Simulation summary

When BeCd₃Te₃Se in R3m is calculated with PBEsol+D3(BJ) (remark: doubtful: it includes the strain energy of another functional's geometry), the ΔE_mix vs. P4̄3m BeCd₃Se₄ and P4̄3m BeCd₃Te₄ is 13.11 meV/atom.

When BeCd₃Te₂Se₂ in Cmm2 is calculated with LAK, the ΔE_mix vs. P4̄3m BeCd₃Se₄ and P4̄3m BeCd₃Te₄ is 19.21 meV/atom.